Computed values

* BiSe3Si in R-3, #148: rVV10 volume 28 Å^3/atom
* AsPSiZn in Cc, #9: GGA-PBEsol volume 20 Å^3/atom
* Sb4Se3 in R-3m, #166: LDA volume 27 Å^3/atom
* YHf2 in R-3m: optB86b-vdW volume 24 Å^3/atom